Calculated properties

YMoFe (R-3m) by r2SCAN -> plasma energy 3.51 eV, r.m.s. Fermi speed 3.21 ×10⁵ m/s, ρλ 13.9 ×10⁻¹⁶ Ω m², minimum plasma frequency 1.67 eV, maximum plasma frequency 4.13 eV, resistivity–mean free path product along the best axis 10.4 ×10⁻¹⁶ Ω m²
RbTlSbF5 (Cmcm) by r2SCAN -> principal component of the electric field gradient at the rubidium site -2.50 ×10²¹ V/m², quadrupole asymmetry parameter for rubidium 0.21, Rb NQCC (absolute value) 8.07 MHz, highest pure quadrupole resonance frequency of rubidium 4.06 MHz, principal component of the electric field gradient at the thallium site 1.26 ×10²¹ V/m², quadrupole asymmetry parameter for thallium 0.51